Crystal & Symmetry & Functional & Shear modulus [GPa] & Young's modulus [GPa] & Poisson ratio & Density [g/cm³] & Hydrostatic bulk modulus [GPa] & Universal anisotropy index \\
\hline
hexagonal HfPtAl & P-62m & DFT-r2SCAN & 46.5 & 128 & 0.38 & 12.7 & 174 & 6.0 \\